DFT results

* C17H13N (No. 15): r2SCAN+rVV10 shifted to the HSE06 gap energy at which direct absorption first reaches 1 per micrometre 4.15 eV, computed optical absorption onset relative to Eg 0.08 eV, energy at which direct absorption first reaches 10 per micrometre 4.22 eV, α at 589 nm (direct transitions only) 0.00 per μm, theoretical maximum power conversion efficiency of a 0.5 μm thick solar cell from direct absorption 0.0 %
* KNaZnS2 (C2/c): r2SCAN+rVV10 shifted to the HSE06 gap energy at which direct absorption first reaches 1 per micrometre 3.59 eV, computed optical absorption onset relative to Eg 0.07 eV, energy at which direct absorption first reaches 10 per micrometre 4.61 eV, α at 589 nm (direct transitions only) 0.00 per μm, theoretical maximum power conversion efficiency of a 0.5 μm thick solar cell from direct absorption 0.9 %
* HgBrF5 (No. 15): r2SCAN+rVV10 shifted to the HSE06 gap energy at which direct absorption first reaches 1 per micrometre 4.50 eV, computed optical absorption onset relative to Eg 0.87 eV, energy at which direct absorption first reaches 10 per micrometre 5.48 eV, α at 589 nm (direct transitions only) 0.00 per μm, theoretical maximum power conversion efficiency of a 0.5 μm thick solar cell from direct absorption 0.0 %
* C10H8O6Zn (No. 15): r2SCAN+rVV10 shifted to the HSE06 gap energy at which direct absorption first reaches 1 per micrometre 3.43 eV, computed optical absorption onset relative to Eg 0.03 eV, energy at which direct absorption first reaches 10 per micrometre 3.44 eV, α at 589 nm (direct transitions only) 0.00 per μm, theoretical maximum power conversion efficiency of a 0.5 μm thick solar cell from direct absorption 1.4 %
* RbCa2NpBr8 (P2/m): r2SCAN+rVV10 shifted to the HSE06 gap energy at which direct absorption first reaches 1 per micrometre 4.88 eV, computed optical absorption onset relative to Eg 1.12 eV, energy at which direct absorption first reaches 10 per micrometre 5.10 eV, α at 589 nm (direct transitions only) 0.00 per μm, theoretical maximum power conversion efficiency of a 0.5 μm thick solar cell from direct absorption 0.0 %
* CsErSiS4 (P212121): r2SCAN+rVV10 shifted to the HSE06 gap (remark: 4f levels left out) energy at which direct absorption first reaches 1 per micrometre 4.22 eV, computed optical absorption onset relative to Eg 0.26 eV, energy at which direct absorption first reaches 10 per micrometre 4.61 eV, α at 589 nm (direct transitions only) 0.00 per μm, theoretical maximum power conversion efficiency of a 0.5 μm thick solar cell from direct absorption 0.0 %
* CuNiO2 (No. 12): r2SCAN+U shifted to the HSE06 gap energy at which direct absorption first reaches 1 per micrometre 3.61 eV, computed optical absorption onset relative to Eg 0.59 eV, energy at which direct absorption first reaches 10 per micrometre 3.66 eV, α at 589 nm (direct transitions only) 0.00 per μm, theoretical maximum power conversion efficiency of a 0.5 μm thick solar cell from direct absorption 0.7 %
* C9H14N4O3 (No. 7): r2SCAN+rVV10 shifted to the HSE06 gap energy at which direct absorption first reaches 1 per micrometre 4.96 eV, computed optical absorption onset relative to Eg 0.35 eV, energy at which direct absorption first reaches 10 per micrometre 5.02 eV, α at 589 nm (direct transitions only) 0.00 per μm, theoretical maximum power conversion efficiency of a 0.5 μm thick solar cell from direct absorption 0.0 %
* CaSn(H2PO2)6 (R-3): r2SCAN+rVV10 shifted to the HSE06 gap energy at which direct absorption first reaches 1 per micrometre 6.28 eV, computed optical absorption onset relative to Eg 0.17 eV, energy at which direct absorption first reaches 10 per micrometre 6.51 eV, α at 589 nm (direct transitions only) 0.00 per μm, theoretical maximum power conversion efficiency of a 0.5 μm thick solar cell from direct absorption 0.0 %
* C11H11CuN3O8 (No. 2): r2SCAN+rVV10 shifted to the HSE06 gap energy at which direct absorption first reaches 1 per micrometre 3.23 eV, computed optical absorption onset relative to Eg 0.24 eV, energy at which direct absorption first reaches 10 per micrometre 4.05 eV, α at 589 nm (direct transitions only) 0.00 per μm, theoretical maximum power conversion efficiency of a 0.5 μm thick solar cell from direct absorption 1.9 %
* RbCaScF6 (No. 74): r2SCAN shifted to the HSE06 gap energy at which direct absorption first reaches 1 per micrometre 8.34 eV, computed optical absorption onset relative to Eg 0.24 eV, energy at which direct absorption first reaches 10 per micrometre 8.96 eV, α at 589 nm (direct transitions only) 0.00 per μm, theoretical maximum power conversion efficiency of a 0.5 μm thick solar cell from direct absorption 0.0 %
* bromine monofluoride (BrF) (No. 19): r2SCAN+rVV10 shifted to the HSE06 gap energy at which direct absorption first reaches 1 per micrometre 3.52 eV, computed optical absorption onset relative to Eg 0.11 eV, energy at which direct absorption first reaches 10 per micrometre 3.68 eV, α at 589 nm (direct transitions only) 0.00 per μm, theoretical maximum power conversion efficiency of a 0.5 μm thick solar cell from direct absorption 1.2 %